Crystal; Symmetry; Method; Remark; Result
SiO2 (silica); C2, no. 5; WC; doubtful; hole conductivity effective mass (directional harmonic mean) 4.610 m₀
ordered Na2AuI2.5Cl0.5; C2/m, no. 12; HSE06; -; calculated electronic band gap 1.99 eV
Rb2Ag6SnGe; R3m; r2SCAN; -; "ρ 6.238 g/cm³; mean nearest-neighbour distance 2.774 angstrom; cell parameter a 7.155 angstrom; lattice parameter c 18.18 angstrom; average Ag-site bond length (first coordination sphere) 2.745 angstrom"
Nb7Co; Im-3m; PBEsol; -; average volume per atom 16.5 Å^3/atom